DFT results

transition-state theory on r2SCAN+rVV10 with PBEsol's prefactor run on a single Co adatom on Cu(111) with Co in a quarter of its top layer (remark: not checked against measurements; the added element's arrangement is assumed; the prefactor is assumed, and may be tenfold off) finished: exchange rate per path with a surface atom at 25 °C = 1.6e-13 s⁻¹, exchange rate per path with a surface atom at 100 °C = 1.7e-08 s⁻¹, exchange rate per path with a surface atom at 250 °C = 0.010 s⁻¹, exchange rate per path with a surface atom at 400 °C = 16 s⁻¹